Within rev-vdW-DF2, CHNH adsorbed on the Si/Ti-terminated Ti$_{5}$Si$_{3}$(0001) surface (remark: the program warned about an electronic state) is found to have a net Bader charge on the adsorbate of -1.53 e, a work function change on adsorption (one adsorbate per 1.44 nm²) of -0.37 eV and a highest harmonic wavenumber of the adsorbate of 3273 cm-1.
Within r²SCAN+rVV10, benzotriazole adsorbed on TiN(111), with a full layer of NH in the places of the next N (coverage 1.08 per nm², intact) (remark: an idealized termination) is found to have a net Bader charge on the adsorbate of -0.04 e and a work function change on adsorption of 0.74 eV.
dicobalt hexacarbonyl tert-butylacetylene adsorbed on a free monolayer of h-BN (coverage 0.74 per nm², intact) was studied in r²SCAN+rVV10, where its net Bader charge on the adsorbate equals -0.03 e and its vacuum level shift on adsorption equals 0.22 eV.
Within r²SCAN+rVV10, Mo(NtBu)2(NMe2)2 adsorbed on hydroxylated monoclinic ZrO2(-111), with 4.5 bridging OH per nm² (coverage 0.56 per nm², intact) (remark: a bond of the surface opens) is found to have a net Bader charge on the adsorbate of 0.07 e and a vacuum level shift on adsorption of -0.60 eV.
Within rev-vdW-DF2, BBB adsorbed on Al/Sc-terminated Al3Sc(111) is found to have a net Bader charge on the adsorbate of -3.75 e, a work function change on adsorption (one adsorbate per 1.16 nm²) of 0.25 eV and a highest harmonic wavenumber of the adsorbate of 1103 cm-1.
CH$_{3}$CH(CH$_{3}$)O on Rh(111) was studied in rev-vdW-DF2, where its net Bader charge on the adsorbate equals -0.39 e, its work function change on adsorption (one adsorbate per 1.01 nm²) equals -0.79 eV and its highest harmonic wavenumber of the adsorbate equals 3016 cm-1.
Within r²SCAN+rVV10, acetylacetone (enol) adsorbed on Si(100)-(2×1), with one NH2 and one H on each dimer, and every NH2 on the same side of the row (coverage 0.85 per nm², intact) (remark: at best metastable, as a reacted form is lower in r2SCAN+rVV10) is found to have a net Bader charge on the adsorbate of -0.01 e and a vacuum level shift on adsorption of -0.26 eV.
H$_{2}$O on clean Ru(10$\bar{1}$0) (coverage 1.09 per nm², intact) was studied in r²SCAN+rVV10, where its net Bader charge on the adsorbate equals 0.06 e and its work function change on adsorption equals -0.67 eV.
Within r²SCAN+rVV10, SiCl$_{4}$ on fluorinated cubic bixbyite In$_{2}$O$_{3}$(111) at 10.1 F nm⁻² (coverage 0.56 per nm², intact) (remark: one of several forms of this termination; at best metastable, as a reacted form is lower in r2SCAN+rVV10; a bond of the surface opens) is found to have a net Bader charge on the adsorbate of 0.20 e and a vacuum level shift on adsorption of -0.03 eV.
SiH$_{2}$ on Pt(111) was studied in rev-vdW-DF2, where its net Bader charge on the adsorbate equals 1.03 e, its work function change on adsorption (one adsorbate per 1.29 nm²) equals -0.23 eV and its highest harmonic wavenumber of the adsorbate equals 2107 cm-1.
AlMe2F adsorbed on bare Cu(111) (coverage 1.14 per nm², intact) was studied in r²SCAN+rVV10, where its net Bader charge on the adsorbate equals -0.01 e and its work function change on adsorption equals -0.08 eV.
Within rev-vdW-DF2, CH2ICH adsorbed on W(110) (remark: some starts fell apart, so it may be short-lived) is found to have a net Bader charge on the adsorbate of -0.82 e, a work function change on adsorption (one adsorbate per 1.14 nm²) of -0.60 eV and a highest harmonic wavenumber of the adsorbate of 3008 cm-1.
acetone adsorbed on bare RuAl(110) (coverage 1.00 per nm², intact) was studied in r²SCAN+rVV10, where its net Bader charge on the adsorbate equals -0.87 e and its work function change on adsorption equals -0.68 eV.
NiCp adsorbed on Ni-terminated δ-Ni2Si(100) (axes b < a < c) was studied in rev-vdW-DF2, where its net Bader charge on the adsorbate equals -0.31 e, its work function change on adsorption (one adsorbate per 1.05 nm²) equals -0.53 eV and its highest harmonic wavenumber of the adsorbate equals 3106 cm-1.
Within rev-vdW-DF2, O adatom on Mo(110) precovered with 5.3 Br atoms per nm² (1.12 nm² cell) is found to have a net Bader charge on the adsorbate of -1.05 e, a work function change on adsorption of 0.08 eV and a highest harmonic wavenumber of the adsorbate of 519 cm-1.
Within rev-vdW-DF2, AlClI$_{3}$ adsorbed on the Al/Co-terminated CoAl(110) surface (remark: some starts fell apart, so it may be short-lived) is found to have a net Bader charge on the adsorbate of -0.36 e, a work function change on adsorption (one adsorbate per 0.91 nm²) of -0.25 eV and a highest harmonic wavenumber of the adsorbate of 512 cm-1.
CCHCHCHCC adsorbed on the TiSi$_{2}$ (131) facet terminated by silicon and titanium (C54 structure, a axis shortest, c axis longest) was studied in rev-vdW-DF2, where its net Bader charge on the adsorbate equals -3.94 e, its work function change on adsorption (one adsorbate per 1.11 nm²) equals -0.09 eV and its highest harmonic wavenumber of the adsorbate equals 3081 cm-1.
Within r²SCAN+rVV10, H$_{2}$Se adsorbed on the amorphous Al$_{2}$O$_{3}$ surface carrying 7.2 OH per square nanometre (coverage 0.90 per nm², intact) (remark: one small patch, and a learned potential made the glass; the surface is metastable, as it has a lower form) is found to have a net Bader charge on the adsorbate of 0.00 e and a vacuum level shift on adsorption of 0.35 eV.
Within r²SCAN+rVV10, BuSH adsorbed on dried amorphous SiO2, with strained, exposed Si and 1.4 free OH per nm² (coverage 0.69 per nm², intact) (remark: one small patch, and a learned potential made the glass; the surface is metastable, as it has a lower form) is found to have a net Bader charge on the adsorbate of 0.10 e and a vacuum level shift on adsorption of -0.73 eV.
Within rev-vdW-DF2, Ir(CH3C(O)CHC(CH2)O)(CO)2 adsorbed on Si-terminated IrSi(011) (axes b < a < c) (remark: a bond is so stretched that an adsorbate may be little more than its pieces) is found to have a net Bader charge on the adsorbate of -1.61 e, a work function change on adsorption (one adsorbate per 1.57 nm²) of -0.44 eV and a highest harmonic wavenumber of the adsorbate of 3092 cm-1.
Within rev-vdW-DF2, AlH(CH$_{3}$) adsorbed on the Al/Rh-terminated RhAl(110) surface (remark: a bond is so stretched that an adsorbate may be little more than its pieces) is found to have a net Bader charge on the adsorbate of 0.91 e, a work function change on adsorption (one adsorbate per 1.01 nm²) of -0.34 eV and a highest harmonic wavenumber of the adsorbate of 3025 cm-1.
Within rev-vdW-DF2, Cl_ad on the Si-terminated NbSi$_{2}$(10$\bar{1}$2) slab already carrying 5.2 I adatoms per nm² (1.53 nm² cell) is found to have a net Bader charge on the adsorbate of -0.74 e, a work function change on adsorption of 0.13 eV and a highest harmonic wavenumber of the adsorbate of 295 cm-1.
adsorbed HCl on tetragonal MoSi$_{2}$(112) (Si termination, 9.7 F/nm² preadsorbed) (1.24 nm² cell) was studied in rev-vdW-DF2 (remark: the surface itself rearranges; may include a further rebuilding of the surface), where its net Bader charge on the adsorbate equals 0.04 e, its work function change on adsorption equals -0.10 eV and its highest harmonic wavenumber of the adsorbate equals 2788 cm-1.
GeH$_{4}$ at the OH-terminated 4H-SiC(0001) surface, one OH per topmost Si (coverage 1.02 per nm², intact) was studied in r²SCAN+rVV10 (remark: an idealized termination), where its net Bader charge on the adsorbate equals 0.02 e and its vacuum level shift on adsorption equals 0.01 eV.
Within rev-vdW-DF2, atomic H adsorbed on Al-terminated θ-CuAl2(001) precovered with 15.7 Al per nm² (1.46 nm² cell) is found to have a net Bader charge on the adsorbate of -0.68 e, a work function change on adsorption of 0.17 eV and a highest harmonic wavenumber of the adsorbate of 1763 cm-1.
Within rev-vdW-DF2, SiH$_{2}$I/NiSi(111) (Ni/Si termination, Cp precoverage 1.9 nm⁻²) (1.54 nm² cell) is found to have a net Bader charge on the adsorbate of -0.25 e, a work function change on adsorption of 0.33 eV and a highest harmonic wavenumber of the adsorbate of 2129 cm-1.
Within rev-vdW-DF2, Ta(CH$_{3}$)$_{3}$Cl on the Al-terminated (110) surface of Al$_{3}$Ta is found to have a net Bader charge on the adsorbate of -1.83 e, a work function change on adsorption (one adsorbate per 1.4 nm²) of -0.26 eV and a highest harmonic wavenumber of the adsorbate of 2982 cm-1.
atomic Cl adsorbed on Ir(111) precovered with 9.7 O per nm² (1.03 nm² cell) was studied in rev-vdW-DF2 (remark: the layer rearranges into a higher form than its reference, and a lower one may exist; the search may have missed a lower arrangement of the layer), where its net Bader charge on the adsorbate equals -0.33 e, its work function change on adsorption equals 0.22 eV and its highest harmonic wavenumber of the adsorbate equals 303 cm-1.
Within r²SCAN+rVV10, O/Ge(100)-(2×1) (atomic adsorption, each dimer precovered with one OH and one H, all OH on one side of the row) (coverage 0.78 per nm²) (remark: a bond of the surface opens) is found to have a net Bader charge on the adsorbate of -1.26 e, a vacuum level shift on adsorption of 0.08 eV and a magnitude of the adsorbate's Hirshfeld spin moment of 0.00 μB.
CH2CHCH adsorbed on Si-terminated TaSi2(10-12) was studied in rev-vdW-DF2, where its net Bader charge on the adsorbate equals -1.36 e, its work function change on adsorption (one adsorbate per 1.53 nm²) equals -0.47 eV and its highest harmonic wavenumber of the adsorbate equals 3055 cm-1.
N$_{2}$O on clean amorphous InGaZnO$_{4}$ (coverage 0.86 per nm², intact) was studied in r²SCAN+rVV10 (remark: one small patch, and a learned potential made the glass), where its net Bader charge on the adsorbate equals 0.03 e and its vacuum level shift on adsorption equals -0.52 eV.
aniline adsorbed on hydroxylated bixbyite Y2O3(111), with 3.1 bridging OH per nm² (coverage 0.52 per nm², intact) was studied in r²SCAN+rVV10 (remark: a bond of the surface opens), where its net Bader charge on the adsorbate equals -0.03 e and its vacuum level shift on adsorption equals 0.00 eV.